Calculated properties

Ni₃Ti₃GeSi₂ in P6̄2m / r2SCAN / ħω_p: 1.81 eV / Fermi-surface rms average of vF: 1.66 ×10⁵ m/s / bulk resistivity × electron mean free path: 27.1 ×10⁻¹⁶ Ω m² / ωp,min: 1.55 eV / maximum plasma energy ħω_p: 2.25 eV / product of bulk resistivity and mean free path (ρ0λ) along the optimal axis: 20.5 ×10⁻¹⁶ Ω m²
SnIrMg in P4/nmm / r2SCAN / ħω_p: 4.59 eV / Fermi-surface rms average of vF: 6.42 ×10⁵ m/s / bulk resistivity × electron mean free path: 15.6 ×10⁻¹⁶ Ω m² / ωp,min: 4.07 eV / maximum plasma energy ħω_p: 4.83 eV / product of bulk resistivity and mean free path (ρ0λ) along the optimal axis: 14.4 ×10⁻¹⁶ Ω m²
PdRu₆V₅ in Immm / r2SCAN / ħω_p: 2.90 eV / Fermi-surface rms average of vF: 2.51 ×10⁵ m/s / bulk resistivity × electron mean free path: 16.8 ×10⁻¹⁶ Ω m² / ωp,min: 2.61 eV / maximum plasma energy ħω_p: 3.28 eV / product of bulk resistivity and mean free path (ρ0λ) along the optimal axis: 13.6 ×10⁻¹⁶ Ω m²
AgMg₃Ca in Cmmm / r2SCAN / ħω_p: 5.23 eV / Fermi-surface rms average of vF: 7.52 ×10⁵ m/s / bulk resistivity × electron mean free path: 14.3 ×10⁻¹⁶ Ω m² / ωp,min: 4.35 eV / maximum plasma energy ħω_p: 5.82 eV / product of bulk resistivity and mean free path (ρ0λ) along the optimal axis: 12.4 ×10⁻¹⁶ Ω m²
MnYB in P4/nmm / r2SCAN+rVV10 / ħω_p: 3.60 eV / Fermi-surface rms average of vF: 3.91 ×10⁵ m/s / bulk resistivity × electron mean free path: 15.7 ×10⁻¹⁶ Ω m² / ωp,min: 3.31 eV / maximum plasma energy ħω_p: 3.73 eV / product of bulk resistivity and mean free path (ρ0λ) along the optimal axis: 14.1 ×10⁻¹⁶ Ω m²
ordered Hf₀.₅Zr₀.₅Co₂B₂ in P4/mmm / r2SCAN / ħω_p: 5.77 eV / Fermi-surface rms average of vF: 6.26 ×10⁵ m/s / bulk resistivity × electron mean free path: 9.76 ×10⁻¹⁶ Ω m² / ωp,min: 4.66 eV / maximum plasma energy ħω_p: 7.52 eV / product of bulk resistivity and mean free path (ρ0λ) along the optimal axis: 6.58 ×10⁻¹⁶ Ω m²
AgCu₂Pd₄ in R3̄m / r2SCAN / ħω_p: 5.97 eV / Fermi-surface rms average of vF: 5.35 ×10⁵ m/s / bulk resistivity × electron mean free path: 8.55 ×10⁻¹⁶ Ω m² / ωp,min: 4.65 eV / maximum plasma energy ħω_p: 6.53 eV / product of bulk resistivity and mean free path (ρ0λ) along the optimal axis: 6.79 ×10⁻¹⁶ Ω m²
Zr6FeIn2 in P-62m / r2SCAN / ħω_p: 2.74 eV / Fermi-surface rms average of vF: 2.87 ×10⁵ m/s / bulk resistivity × electron mean free path: 22.3 ×10⁻¹⁶ Ω m² / ωp,min: 1.20 eV / maximum plasma energy ħω_p: 4.42 eV / product of bulk resistivity and mean free path (ρ0λ) along the optimal axis: 9.56 ×10⁻¹⁶ Ω m²
CuPdNiTi in I4̄m2 / r2SCAN / ħω_p: 4.26 eV / Fermi-surface rms average of vF: 4.56 ×10⁵ m/s / bulk resistivity × electron mean free path: 13.1 ×10⁻¹⁶ Ω m² / ωp,min: 3.87 eV / maximum plasma energy ħω_p: 4.93 eV / product of bulk resistivity and mean free path (ρ0λ) along the optimal axis: 9.61 ×10⁻¹⁶ Ω m²
FeMnTiHf in P4mm / r2SCAN / ħω_p: 5.35 eV / Fermi-surface rms average of vF: 4.05 ×10⁵ m/s / bulk resistivity × electron mean free path: 7.97 ×10⁻¹⁶ Ω m² / ωp,min: 5.08 eV / maximum plasma energy ħω_p: 5.48 eV / product of bulk resistivity and mean free path (ρ0λ) along the optimal axis: 7.28 ×10⁻¹⁶ Ω m²
MgNi4Si2 in I4/mcm / r2SCAN / ħω_p: 4.13 eV / Fermi-surface rms average of vF: 4.29 ×10⁵ m/s / bulk resistivity × electron mean free path: 13.2 ×10⁻¹⁶ Ω m² / ωp,min: 3.94 eV / maximum plasma energy ħω_p: 4.47 eV / product of bulk resistivity and mean free path (ρ0λ) along the optimal axis: 10.5 ×10⁻¹⁶ Ω m²
PtNi₂Fe in I4̄m2 / r2SCAN / ħω_p: 5.61 eV / Fermi-surface rms average of vF: 3.77 ×10⁵ m/s / bulk resistivity × electron mean free path: 9.26 ×10⁻¹⁶ Ω m² / ωp,min: 5.54 eV / maximum plasma energy ħω_p: 5.74 eV / product of bulk resistivity and mean free path (ρ0λ) along the optimal axis: 8.36 ×10⁻¹⁶ Ω m²
Co₄Ti₄Ge₇ in I4/mmm / r2SCAN / ħω_p: 2.13 eV / Fermi-surface rms average of vF: 2.05 ×10⁵ m/s / bulk resistivity × electron mean free path: 24.0 ×10⁻¹⁶ Ω m² / ωp,min: 1.73 eV / maximum plasma energy ħω_p: 2.78 eV / product of bulk resistivity and mean free path (ρ0λ) along the optimal axis: 15.1 ×10⁻¹⁶ Ω m²
MnFeCoSi in F-43m / r2SCAN / ħω_p: 1.46 eV / Fermi-surface rms average of vF: 1.85 ×10⁵ m/s / bulk resistivity × electron mean free path: 48.5 ×10⁻¹⁶ Ω m² / transport spin polarization Pt: 100 %
Sn₃AgHf₅ in P6₃/mcm / r2SCAN / ħω_p: 2.80 eV / Fermi-surface rms average of vF: 3.22 ×10⁵ m/s / bulk resistivity × electron mean free path: 22.1 ×10⁻¹⁶ Ω m² / ωp,min: 1.70 eV / maximum plasma energy ħω_p: 4.20 eV / product of bulk resistivity and mean free path (ρ0λ) along the optimal axis: 10.8 ×10⁻¹⁶ Ω m²
VIrPd2 in Ama2 / r2SCAN / ħω_p: 2.38 eV / Fermi-surface rms average of vF: 1.86 ×10⁵ m/s / bulk resistivity × electron mean free path: 17.7 ×10⁻¹⁶ Ω m² / ωp,min: 1.29 eV / maximum plasma energy ħω_p: 3.05 eV / product of bulk resistivity and mean free path (ρ0λ) along the optimal axis: 11.3 ×10⁻¹⁶ Ω m²